First-principles data

Within HSE06, cubic perovskite MoBaO3 (Pm-3m, #221) is found to have a bulk modulus K of 202 GPa.

Within PET-OMat-S (machine-learned potential), RhIrCr4Si2 (P-4m2, #115) is found to have a bulk modulus K of 210 GPa.